We ran scalar-relativistic r2SCAN on an isolated pair of neutral V and La atoms (lowest electronic state found, spin-unrestricted) and found that its number of excess majority-spin electrons at a distance of 0.7 Å is 0.00, its number of excess majority-spin electrons at a distance of 0.9 Å is 0.00, its number of excess majority-spin electrons at a distance of 1 Å is 0.00, its number of excess majority-spin electrons at a distance of 1.1 Å is 0.00, its number of excess majority-spin electrons at a distance of 1.2 Å is 2 and its number of excess majority-spin electrons at a distance of 2 Å is 2.
When gaseous AlH2(NMe3) (name: dihydrido(trimethylamine)aluminium) is calculated with ωB97X-D3(BJ), the distance from the aluminum centre to a ligand hydrogen atom is 1.613 Å, the Al–N interatomic distance is 2.070 Å, the angle subtended at Al by two H atoms is 117 deg and the bond angle ∠(H–Al–N) is 98 deg.
When pseudomorphic Ti/Au(111) (3-monolayer film) is calculated with r2SCAN+rVV10, the vacuum level relative to the Fermi level is 4.15 eV, the d_min between first-ML atoms and substrate Au is 2.77 Å, the magnitude of the Hirshfeld spin moment per top-layer atom is 1.28 μ_B and the first moment of the top layer's d-projected DOS relative to EF is 1.25 eV.
We ran HSE06-D3//r2SCAN+rVV10 on SiH(NMe2)3 adsorbed on β-Si3N4(0001) with 6.0 NH2 and 6.0 NH per nm² (coverage 0.67 × 10¹⁴ cm⁻², molecular state) (remark: not checked against measurements) and found that its energy of adsorption, negative when adsorption is favorable is -0.71 eV.
We ran PBEsol on r2SCAN geometries on the recoil ejection of F from the surface of fluorinated monoclinic HfO2(-111) with 18.3 × 10¹⁴ F atoms/cm² (outward normal impulse on the fluorine atom, bound to the surface via 2 hafnium neighbors and recessed 0.78 Å from the highest atom, 1.31 nm² simulation cell at 0 K) (remark: not checked against measurements) and found that its vertical dissociation energy for removing a neutral fluorine atom at fixed geometry is 7.49 eV.
We ran r2SCAN+rVV10//rev-vdW-DF2 on the dissociation of adsorbed Al(C2H5)I2 into adsorbed AlI2 and C2H5 on the Al-terminated Al3Ta(110) surface (remark: the same calculation in rev-vdW-DF2 missed its lab check) and found that its activation barrier relative to the adsorbed reactant is 0.72 eV and its ETS relative to the gas-phase reactant is -1.63 eV.
We ran DFT-HSE06 on a Si dangling bond (backed by two Si and one O) with B in place of the Si near the interface of HfO2/SiO2 on Si(001) (in the silicon, 0.6 Å away from interface 1 with SiO2, top (001) face) (remark: one site in one model; not checked against measurements) and found that its passivation reaction energy (negative if exothermic) exchanging atoms with α-rhombohedral B and Si (Fermi level at mid-gap of Si) is -0.37 eV.
When the decomposition of adsorbed CHNH2 to adsorbed CNH2 and adsorbed H on the nitrogen-terminated (10-11) face of ε-TaN is calculated with harmonic transition-state theory on RPBE//rev-vdW-DF2, the log10(kf/s⁻¹) at 200 °C is 3.2, the log10(kf/s⁻¹) at 300 °C is 4.9, the log10(kf/s⁻¹) at 400 °C is 6.2 and the log10 of the reverse rate constant in s⁻¹ at 300 °C, per site at unit coverages is 2.0.
We ran optB88-vdW//rev-vdW-DF2 on the surface reaction H2O(ads) + O(ads) → 2 OH(ads) on Co/Si-terminated CoSi(100) (remark: not checked against measurements) and found that its reaction energy with each species adsorbed separately is -0.56 eV.
We ran DFT-r2SCAN on Si(Hf) in zircon-type hafnium(IV) silicate (ground-state configuration in each charge state) (remark: not checked against measurements) and found that its Ω_rel for q = -1 with EF at the valence-band maximum is 2.4 Å^3 and its relaxation volume (charge state -1, electron reservoir at the CBM) is -1.5 Å^3.
When vacancy-compensated Ni-doped ZrO2 (monoclinic, P21/c) with 6.25% Ni on cation sites and 3.12% vacancies on O sites (fully relaxed, single Zr30Ni2O62 SQS) is calculated with r2SCAN+rVV10, the monoclinic angle is 99.4 deg, the V per cation is 34.94 Å^3 and the net spin magnetization per simulation cell (FM initial moments) is 4 μ_B.
When polar o-Hf0.5Zr0.5O2 with 3.12% of the cations replaced by Be and 1.56% of the O sites left vacant as compensation ((111) film, +2% epitaxial strain, one Zr16Hf15BeO63 SQS supercell) is calculated with r2SCAN+rVV10, the ⟨Z*⟩ of Be is 1.90 e, the ⟨Z*⟩ of Hf is 5.21 e, the ⟨Z*⟩ of Zr is 5.30 e and the ⟨Z*⟩ of O is -2.62 e.
We ran PBEsol + Boltzmann transport with a constant relaxation time on Sc2Ir (#227) (after r2SCAN structural relaxation) (remark: the same calculation in r2SCAN missed its lab check on Hall coefficients for a constant mean free path) and found that its weak-field ordinary Hall coefficient at 295 K is -12.5 ×10⁻¹⁰ m³/C.
When an In atom (neighbours O at 2.03, 2.04, 2.08, 2.24 and 2.30 Å; nearest metal Zn at 3.01 Å; 5.35 Å from the defect) at an O vacancy (charge +1; the missing O was bonded to 1 In, 1 Ga and 2 Zn; nearest metals Ga at 1.9 Å, Zn at 2.0 Å, Zn at 2.4 Å, In at 2.6 Å and In at 3.4 Å) in amorphous mixed oxide of indium, gallium and zinc in the atomic proportions 3:1:2 is calculated with DFT-r2SCAN (remark: not checked against measurements; a learned potential made the glass; this method's Ga and In couplings were 30 to 70% too small in two measured radicals; the isotropic part lacks core polarization; this form is never the stable one in HSE06), the isotropic hyperfine interaction with the indium-115 nucleus is 63.2 MHz, the ¹¹⁵In HFCC (smallest-magnitude principal component) is 61.5 MHz, the ¹¹⁵In hyperfine coupling tensor principal component (intermediate in magnitude) is 61.7 MHz and the principal value of A(¹¹⁵In) with the largest magnitude is 66.5 MHz.
When a lone Ni atom on free-standing graphene with a triangular tetravacancy (central C and its three neighbours missing) singly H-terminated at its 6 rim sites is calculated with HSE06+rVV10 on r2SCAN+rVV10 geometries (remark: the same calculation in r2SCAN+rVV10 missed its lab check), the Eb at the lowest-energy site, relative to the free atom (positive = bound) is 1.73 eV, the ETS − E_free atom for penetration through the sheet is -1.13 eV, the lowest-energy-site energy with respect to an adatom on the pristine monolayer is -1.16 eV and the energy at the through-sheet saddle point with respect to an adatom on the defect-free sheet is -0.56 eV.
We ran ωB97M-V//ωB97X-D3(BJ) on the gas-phase dissociation PHBr2⁻ → PHBr + Br⁻ (remark: not checked against measurements) and found that its reaction energy for dissociation at 0 K is 0.97 eV.
When thermal ALD of Al3Ti on Al-terminated Al3Ti(110) from TiCpCl3, then Al(N(CH3)2)3, then H2 (doses: 10 Pa for 2 s then 100 Pa for 10 s then 100 Pa for 10 s, with 5 s purges) is calculated with a mean-field microkinetic model on RPBE//rev-vdW-DF2 (worse than guessing on published processes) (remark: this model missed its lab check; the model has no sink for the precursor's carbon, so any that stays limits growth; no growth of Al3Ti, with solid TiC favoured; that may be false, as this functional puts deposition too far uphill; not yet steady), the net GPC (Al, 100 °C) is -0.024 atoms/nm² and the net GPC (Ti, 100 °C) is 0.00 atoms/nm².
When LaScO3 perovskite ((001) epilayer, biaxial strain +3%, SG P21/m, pseudocubic a ≤ b, single domain, T = 0 K, const. strain) is calculated with r2SCAN+rVV10 with PBEsol's Born charges and ε∞ (remark: not checked against measurements), the out-of-plane differential permittivity averaged over fields from −1 to +1 MV/cm is 27.9, the out-of-plane ΔP at 1 MV/cm is 2.38 μC cm⁻² and the stored energy density U (E = 1 MV/cm, out of plane) is 1.18 J/cm³.
We ran optB88-vdW on rev-vdW-DF2 geometries on an ordered monolayer of the phosphonic acid C12H27O3P (R-PO(OH)2 → RPO3H* + ½ H2, R = dodecyl) on bare Au(111) (3.92 molecules per nm², 2 per cell) (remark: this kind of calculation missed its lab check; such changes were mostly too negative; noisy by about 0.05 eV; without the herringbone reconstruction) and found that its coating-induced work function change is -1.07 eV.
When the reaction SiN(CH3)2* → N(CH3)2* + Si* on Si-terminated NbSi2(10-12) is calculated with RPBE//rev-vdW-DF2 (remark: not checked against measurements), the reaction energy with each species adsorbed separately is 0.20 eV.
We ran harmonic transition-state theory on optB88-vdW//rev-vdW-DF2 on the reaction Mo(OH)* → Mo* + OH* on Mo(110) (remark: the same calculation in rev-vdW-DF2 missed its lab check on barriers) and found that its log10(kf/s⁻¹) at 200 °C is 9.9, its log10(kf/s⁻¹) at 300 °C is 10.4, its log10(kf/s⁻¹) at 400 °C is 10.8 and its log10 of the reverse rate constant in s⁻¹ at 300 °C, per site at unit coverages is 7.3.
When zinc blende Ga0.75Sc0.25N with Y on 12.5% of the cation sites (stress-free, one quasi-random Ga30Sc12Y6N48 cell) is calculated with HSE06 on r2SCAN+rVV10 geometries (remark: not checked against measurements), the highest occupied level relative to that of the wurtzite phase, aligned at the anions is -0.13 eV and the ΔEc relative to wurtzite (anion-aligned) is -0.18 eV.
We ran DD-PBE0 + transition-state theory with r2SCAN prefactors on hydrogen interstitial (H_i) in a-In-Ga-Zn-O with In:Ga:Zn = 1:3:2 (168-atom model no. 7) (remark: a learned potential made the glass; the activation energy is too high, to judge by measurements) and found that its log10 D (cm²/s) at 100 °C, EF at the CBM, with trapping in charge state -1 is -24.2, its log10 D (cm²/s) at 200 °C, EF at the CBM, with trapping in charge state -1 is -19.3, its log10 D (cm²/s) at 300 °C, EF at the CBM, with trapping in charge state -1 is -16.1 and its log10 D (cm²/s) at 400 °C, EF at the CBM, with trapping in charge state -1 is -13.9.
When polar o-ZrO2 with 6.25% of the cations replaced by K and 4.69% of the O sites left vacant as compensation (0 GPa, Zr30K2O61 quasirandom supercell, single configuration, single domain, 1-axis on the long axis, 3-axis on the polarization vector as defined from cubic fluorite) is calculated with DFT-HSE06 (remark: not checked against measurements; a more distorted form of the stress-free polar phase is lower), the stiffness tensor element c11 is 317 GPa, the stiffness tensor element c22 is 324 GPa, the stiffness tensor element c33 is 334 GPa, the stiffness tensor element c23 is 112 GPa, the stiffness tensor element c13 is 97 GPa and the stiffness tensor element c12 is 119 GPa.